Computed values

| Formula | Space group | System | Method | Remark | Result |
|---|---|---|---|---|---|
| hexagonal WC | P-6m2, No. 187 | Co solute, chemical potentials bounded by the elemental phases or spontaneous vacancy formation, competing compounds not considered | RPBE on r²SCAN geometries | the same calculation in r2SCAN missed its lab check | equilibrium activation energy of diffusion by W vacancies, from its most stable site (W-rich) 9.10 eV; equilibrium activation energy of diffusion by C vacancies, from its most stable site (W-rich) 6.81 eV; equilibrium activation energy of diffusion by W vacancies, from its most stable site (C-rich) 8.69 eV; equilibrium activation energy of diffusion by C vacancies, from its most stable site (C-rich) 8.02 eV |
| trigonal W2C | P-31m, No. 162 | Mo solute, chemical potentials bounded by the elemental phases or spontaneous vacancy formation, competing compounds not considered | PBEsol on r²SCAN geometries | the same calculation in r2SCAN missed its lab check | equilibrium activation energy of diffusion by W vacancies, from its most stable site (W-rich) 4.64 eV; equilibrium activation energy of diffusion by W vacancies, from its most stable site (C-rich) 4.54 eV |
| tetragonal WSi2 | I4/mmm, No. 139 | Au solute, chemical potentials bounded by the elemental phases or spontaneous vacancy formation, competing compounds not considered | RPBE on r²SCAN geometries | the same calculation in r2SCAN missed its lab check; may not be converged with the cell's size; this route is in doubt | equilibrium activation energy of diffusion by W vacancies, from its most stable site (W-rich) 10.56 eV; equilibrium activation energy of diffusion by Si vacancies, from its most stable site (W-rich) 2.13 eV; equilibrium activation energy of diffusion by W vacancies, from its most stable site (Si-rich) 8.28 eV; equilibrium activation energy of diffusion by Si vacancies, from its most stable site (Si-rich) 2.58 eV |